Simulation summary

formula & symmetry & case & functional & result \\
\hline
MnHg & P4/mmm & on the lattice of PdHg & DFT (PBE) & bulk modulus 83 GPa \\
Mo4S5Te3 & Pm & +3% uniaxial strain along [010] & PBE+rVV10L & calculated minimum vertical band gap 0.887 eV \\
W3Ni & Pm-3m & - & EAM (force field) & modulus of rigidity (Hill average) 44.98 GPa; E_VRH 123.0 GPa; single-crystal elastic constant C11 177.0 GPa; single-crystal elastic constant C12 143.5 GPa; single-crystal elastic constant C44 84.83 GPa; νH 0.367 \\
rhombohedral Cr₂Se₃ & R-3 & under uniaxial strain of +2.25% in the [0001] direction, other dimensions fixed & HSE06 hybrid DFT & net spin moment 0.00 μB per atom \\
trigonal Al₃NiPt & P3m1 & - & SevenNet-l3i5 (machine-learned potential) & single-crystal elastic constant C44 42.91 GPa \\
tetragonal CuInO₂ & P4mm & - & DFT-LDA & mean density of states in a window of roughly ±0.2 eV centred on EF 0.281 states/eV per atom; average band velocity magnitude at EF 5.804 10⁵ m/s \\
tetragonal ordered Sc₀.₅Ga₀.₅N & P4/mmm & uniaxial strain ε = +1.6% along [110] & PET-MAD-S 1.6+D3(BJ) (machine-learned potential) & energy relative to the unstrained structure 2.605 meV atom⁻¹; uniaxial tensile stress (negative in compression) 4.864 GPa \\
orthorhombic O₄VW & Cmmm & - & DFT (PBE) & mean density of states in a window of roughly ±0.2 eV centred on EF 0.444 states/eV per atom; spin polarization around the Fermi energy 60.23 %; largest single-site spin moment (m_max) 1.678 Bohr magnetons \\